Simulation summary

Formula  Symmetry  Case  Theory  Remark  Result
B migration along the hcp Ru (112̄4)[11̄00] symmetric tilt GB  -  -  RPBE  the same calculation in r2SCAN missed its lab check  segregation energy from the Ru lattice interior, most stable bulk site as reference (negative = stable segregation) -2.11 eV
gaseous Zr(NMe2)3  -  name: tris(dimethylamido)zirconium  binary-encounter-Bethe (BEB) theory on G0W0 levels//ωB97X-D3(BJ)  not checked against measurements  Maxwellian electron-impact ionization rate coefficient at Te = 2 eV 3.1e-15 m³/s; Maxwellian electron-impact ionization rate coefficient at Te = 3 eV 1.4e-14 m³/s; Maxwellian electron-impact ionization rate coefficient at Te = 5 eV 6.2e-14 m³/s; Maxwellian electron-impact ionization rate coefficient at Te = 10 eV 2.6e-13 m³/s
tetragonal (P42/nmc) HfO2 with Gd on 6.25% of the cation sites and compensating vacancies on 1.56% of the O sites  -  clamped to the polar phase's (001) plane at +1% biaxial strain, in its own lowest orientation, one quasi-random Hf30Gd2O63 cell  r²SCAN  the same calculation in r2SCAN+rVV10 missed its lab check; the tetragonal cell is distorted, and is tetragonal only on average  total energy relative to the ferroelectric orthorhombic (Pca2_1) film 4.9 meV per formula unit
amorphous mixed oxide of indium, gallium and zinc in the atomic proportions 2:1:2  -  Zn atom (bonded to 4 O; 2.41 Å from the defect) at an O vacancy holding one H (charge +1; as H on metal; the missing O was bonded to 1 In, 1 Ga and 1 Zn; nearest metals Ga at 1.7 Å, In at 2.3 Å, Zn at 2.4 Å, In at 3.3 Å and Zn at 3.3 Å)  r²SCAN  such values missed their lab check; a learned potential made the glass  ⁶⁷Zn NQCC (C_Q) 23.4 MHz; quadrupolar asymmetry 0.86
surface decomposition of CH₂C(CH₂)NH* to CH₂C(CH₂)N* + H* on the Al termination of NiAl(100)  -  -  rev-vdW-DF2  not checked against measurements  energy change of the surface reaction, each species adsorbed on its own -0.67 eV
amorphous In-Zn oxide (In:Zn = 2:1)  -  O atom (neighbours Zn at 2.02 Å (which has 3 O), In at 2.16 Å (5 O), In at 2.20 Å (6 O), In at 2.24 Å (6 O); 3.2 Å from the defect) at interstitial H (charge -1; as H on metal; nearest metals Zn at 1.6 Å, Zn at 1.7 Å, In at 2.9 Å, In at 3.3 Å and Zn at 3.6 Å)  r²SCAN  such values missed their lab check; a learned potential made the glass; usually not the lowest form at this charge; includes a lasting rearrangement of the glass  ¹⁷O C_Q -1.91 MHz; quadrupolar asymmetry 0.67
Al₂O₃-on-Al₀.₂₅Ga₀.₇₅N heterostructure with (0001) substrate orientation  -  O atom (bonded to 3 Al at 1.79 to 1.83 Å; 3.2 Å from the defect's centre; 2.9 Å into the amorphous Al2O3 from the interface at the Ga face (0001) of Al0.25Ga0.75N) at a Ga dangling bond (backed by three N) with added F (charge 0; 0.2 Å into the Al0.25Ga0.75N from the interface at the Ga face (0001) of Al0.25Ga0.75N) in a stack  PBEsol ΔSCF on HSE06 geometries  atoms' shifts narrowly missed their lab check; one small model of the interface; the glass has partly ordered  O 1s binding energy shift relative to the average inside the defect-free amorphous Al₂O₃ 0.01 eV; oxygen 1s chemical shift excluding final-state screening, referred to the average photoemission line inside the amorphous Al₂O₃ film without the defect -0.14 eV; O 1s CLS, screening part (ref. mean line inside defect-free a-Al₂O₃) 0.15 eV
gas-phase silylation Sc(Me-amd)3 + SiH4 → Sc(Me-amd)2(SiH3) + HMe-amd  -  HMe-amd: N,N'-dimethylacetamidine, Me-amd: N,N'-dimethylacetamidinate  ωB97X-D3(BJ)  -  entropy of the singlet transition state relative to the separated reactants at 298 K and 1 bar -148.1 J/(mol K); ΔZPE‡ (singlet, relative to separated reactants) 0.8 kJ mol⁻¹
4H-SiC  No. 186  complex formed by As replacing Si and Cl replacing C, 4H polytype, charge +1, spin 1/2, on the hexagonal site of C and the hexagonal site of Si, about Cs symmetry, nucleus: Si with 3 C at 1.83 Å and 1 Cl at 2.45 Å, with the most spin  DD-PBE0 on HSE06 geometries  the isotropic part lacks core polarization  ²⁹Si a_iso -88.6 MHz; anisotropic ²⁹Si hyperfine constant b (A∥ = a + 2b) -41.0 MHz
Ge-I  -  substitutional Hg atom, at the measured lattice, charge 0, spin 1, about C3v symmetry, nucleus: Ge with 3 Ge at 2.42 to 2.44 Å and 1 Hg at 2.57 Å, 2.57 Å from the atom with the most spin, mean of 3 alike  r2SCAN on HSE06 geometries  the ground state is unsure; probably depends on the cell's size; sensitive to the k-mesh; the isotropic part lacks core polarization  isotropic hyperfine coupling A_iso of the ⁷³Ge nucleus -10.9 MHz; ⁷³Ge dipolar hyperfine constant T (A∥ = a_iso + 2T) -4.56 MHz
wurtzite AlN with 4.17% Sb on the cation sublattice  -  stress-free, one quasi-random Al46Sb2N48 cell, lowest unconstrained path found for polarization reversal in 48 formula units  r2SCAN+rVV10  the saddle is unconfirmed  volume per cation site (TS) 21.66 Å^3; saddle-point c/a ratio 1.615; theoretical Eg (at the transition state) 2.18 eV
ZrSi₂ (zirconium silicide)  No. 63  neutral Si vacancy  RPBE on r2SCAN geometries  not checked against measurements  formation energy referenced to bulk Si 0.83 eV
gaseous FeH(CO)2  -  name: dicarbonylhydridoiron  binary-encounter-Bethe (BEB) theory on G0W0 levels//ωB97X-D3(BJ)  not checked against measurements; a ground state's spin is unsure  total electron ionization cross section at 50 eV 9.17 Å²; total electron ionization cross section at 70 eV 10.2 Å²; total electron ionization cross section at 100 eV 10.5 Å²; total electron ionization cross section at 200 eV 9.18 Å²; total electron ionization cross section at 500 eV 5.94 Å²; total electron ionization cross section at 1000 eV 3.76 Å²
PtAl₂ intermetallic  No. 225  B in an interstitial position, most stable site, B takes a site of Pt and pushes that atom out, B next to 8 Al, host Pt displaced off the lattice sites, B taken from α-rhombohedral B  RPBE on rescaled r2SCAN geometries  not checked against measurements; the lowest interstitial has a host atom off its site, which may take a high barrier to reach; in the undisturbed crystal it would dissolve less, bind to vacancies much more strongly and perhaps move faster  solution energy E_sol excluding zero-point energy 1.50 eV
hexagonal La2O3  P-3m1  Al on La's site next to a vacancy of O, charge +1, spin 1/2, on the O site with 6 La at a mean 2.73 Å, about Cs symmetry, nucleus: La with 7 O at 2.38 to 2.70 Å, 6.15 Å from the atom with the most spin  HSE  the isotropic part lacks core polarization  smallest-magnitude principal value of the ¹³⁹La hyperfine tensor 14.3 MHz; ¹³⁹La A-tensor principal component (intermediate in magnitude) 14.4 MHz; eigenvalue of the ¹³⁹La hyperfine interaction tensor with the largest absolute value 15.1 MHz
m-HfO₂(1̄11) surface, adsorbate-free  -  reaction N2H4 → NHNH2* + H* (dissociative adsorption), 1.31 nm² cell  r2SCAN+rVV10  -  vacuum-referenced highest occupied level of the unreacted slab -6.86 eV; lowest unoccupied eigenvalue of the slab prior to the step (E_vac = 0) -2.34 eV; change in the supercell dipole moment along the outward surface normal from the pre-reaction surface to the TS 0.46 e Å
a-In-Ga-O (cation ratio In:Ga = 1:1)  -  O atom (bonded to 3 In and 1 Ga at 1.90 to 2.29 Å), defect-free, quenched sample 8  HSE06 on r2SCAN geometries  such values missed their lab check; a learned potential made the glass  ¹⁷O C_Q 2.44 MHz
otherwise clean InP(110)  -  reaction AsH2* → AsH* + H* (decomposition of an adsorbed fragment; the group's H moves to a surface P atom that is three or more bonds from its site) at two bonded surface atoms (In-AsH2 and P-H), 1.47 nm² cell  r2SCAN+rVV10  -  product-state bond length of the newly formed H–P bond 1.42 angstrom
alpha-Al2O3  R-3c  interstitial Ir, charge +2, spin 1/2, about Ci symmetry, nucleus: Ir with 6 O at 2.03 to 2.22 Å and 2 Al at 2.29 Å, part of the defect and with the most spin  HSE  -  spin density integrated over the atom's Voronoi cell 0.664 electrons; l = 0 projected spin population in the atom's PAW sphere 0.109 electrons; l = 1 component of the spin population in the atom's PAW sphere 0.002 electrons; d-orbital spin population in the atom's PAW sphere 0.663 electrons
the aqueous oxidation of the Si-Ge bond of SiH3-GeH3 (a cluster model of SiGe) by H2O2 with HF  -  3 further explicit waters, etchant at 1 mol/L, its parts already together, multistep oxidation  r2SCAN-D4/SMD//B3LYP-D4  this method missed its lab check; in ωB97M-V/SMD it lies below a neighboring minimum, so is no barrier from that side  relative Gibbs free energy of TS1 (Si-O bond forming and 4 H transfers, 25 °C, separated reactants set to zero) 82.6 kJ mol⁻¹
zinc-blende GaAs  No. 216  complex formed by B replacing Ga and a Ga vacancy, charge 0, spin 3/2, about Cs symmetry, nucleus: Ga with 4 As at 2.44 to 2.49 Å, 2.49 Å from the atom with the most spin, mean of 2 alike  HSE  the ground state is unsure; the isotropic part lacks core polarization  ⁶⁹Ga isotropic hyperfine coupling -17.8 MHz; axial hyperfine coupling constant b of ⁶⁹Ga (with A∥ = a + 2b) 1.64 MHz
ordered Hf₀.₅Zr₀.₅O₂  No. 7  complex formed by Al replacing Hf and Ti replacing Hf, polar orthorhombic phase, Hf and Zr in alternate (001) planes, charge -2, spin 1/2, about C1 symmetry, nucleus: Al with 6 O at 1.89 to 2.10 Å, part of the defect, 3.61 Å from the atom with the most spin  r2SCAN on HSE06 geometries  the isotropic part lacks core polarization  isotropic ²⁷Al HFCC 0.60 MHz; b(²⁷Al) = (A∥ − A_iso)/2 0.46 MHz
α-cristobalite SiO₂(101) surface with 4.9 single silanol groups/nm²  -  reaction O-AlMe(OiPr)* + N2H4 → O-Al(OiPr)(NHNH2)* + CH4 (co-reactant's ligand exchange; following O-H* + AlMe2(OiPr) → O-AlMe(OiPr)* + CH4; the grafted Al is bonded to one O and one OH of the surface), 1.63 nm² cell  HSE06-D3(BJ)//r2SCAN+rVV10 with a ωB97M-V cluster correction  r2SCAN+rVV10 missed its lab check on barriers  barrier height ΔE‡ referenced to the adsorbed reactant state 1.66 eV; ΔE‡ relative to separated reactants 0.73 eV; Ea,rev (from adsorbed products) 1.58 eV
cubic diamond (C)  -  complex formed by a substitutional Al atom and a native C interstitial, charge 0, spin 1/2, about C1 symmetry, nucleus: C with 4 C at 1.49 to 1.55 Å, 2.24 Å from the atom with the most spin  PBEsol on HSE06 geometries  -  A_iso(¹³C) 31.2 MHz; ¹³C anisotropic hyperfine parameter b (A∥ = a + 2b) 3.84 MHz; spin density integrated over the atom's Voronoi cell 0.031 electrons
NiCl₂ adsorbed at 7.6 CH₃ nm⁻² precoverage on the Ni-terminated δ-Ni₂Si(100) surface (axes b<a<c)  -  1.05 nm² cell  rev-vdW-DF2  this method missed its lab check on clean surfaces; the search may have missed a lower arrangement of the layer  adsorption energy (negative values indicate binding) -1.55 eV; ΔΔE_ads vs. clean surface (positive = weaker binding) 2.33 eV
gaseous NiF(iPr-amd)  -  name: (N,N'-diisopropylacetamidinato)fluoronickel  ωB97X-D3(BJ)  -  zero-point energy EZP 6.738 eV
amorphous Si₃N₄ at surface coverages of 4.3 nm⁻² for NH₂ and 4.3 nm⁻² for NH  -  band of the symmetric N-H stretch of weakly hydrogen-bonded NH2 bonded to Hf and Si (mixed with the symmetric N-H stretch of weakly hydrogen-bonded NH2 bonded to Si; one mode per cell) at the reacting site after the step N-H* + HfCl4 → N-HfCl3* + HCl, 1.2 nm² cell  GGA-PBEsol  one small patch, and a learned potential made the glass; the product may have lower forms  mean length of the bonds involved in the stretch 1.027 angstrom
AlAs (aluminum arsenide)  No. 216  Al-site Mn at the 90° As-core Shockley partial, Burgers vector 1/6⟨112⟩, line along ⟨110⟩, glide plane (111), core structure: glide set, with the double-period reconstruction, one defect per 16.1 Å of line  dielectric-dependent r2SCAN hybrid on r2SCAN geometries  the same calculation in r2SCAN missed its lab check in Si; includes the potential of a charged line, which depends on the cell  defect–dislocation binding energy for q = -1, positive for attraction 0.83 eV
Ar at the Σ11 (332) symmetric tilt grain boundary about [11̄0] in bcc Mo  -  substituting for Mo 0.5 Å from the boundary plane, one solute atom per 0.93 nm²  r²SCAN  this method missed its lab check  solute binding energy relative to a substitutional site in bulk Mo, negative if bound -1.16 eV
NiCl₂(101̄4) plus one NiCl₂ unit  -  reaction Ni(OCH3)2* → Ni(OCH3)2(g) at the added Ni atom (originally bonded to 4 Cl), 1.44 nm² cell  rev-vdW-DF2//r2SCAN+rVV10  not checked against measurements; its electronic state is in doubt  desorption energy (E_des) of the etch product 1.66 eV
the gas-phase silylation Pt(CH3)2(cod) + SiH2Cl2 → Pt(SiHCl2)(CH3)(cod) + CH4  -  cod: 1,5-cyclooctadiene  PW6B95-D3(BJ)//ωB97X-D3(BJ)  not checked against measurements  enthalpy change at 298 K from the separated reactants to the singlet activated complex of step 1 of 2 46.6 kJ mol⁻¹
bilayer of a-ZrO₂ on top of a-Al₂O₃  -  Zr atom (bonded to 7 O at 2.21 to 2.67 Å and 1 Zr at 3.68 Å; 2.0 Å from the defect's centre; 2.4 Å into the amorphous ZrO2 from the interface) at an O vacancy (charge -2; 4.2 Å into the amorphous ZrO2 from the interface) in a stack  r2SCAN ΔSCF on HSE06 geometries  atoms' shifts narrowly missed their lab check; one small model of the interface  EB(Zr 3d, with defect) − EB(Zr 3d, same atom without defect) -2.44 eV